{"compound": "K2Ti2O5", "space_group": "Pbam, orthorhombic", "method": "DFT-r2SCAN", "calculated minimum direct energy gap [eV]": 2.79}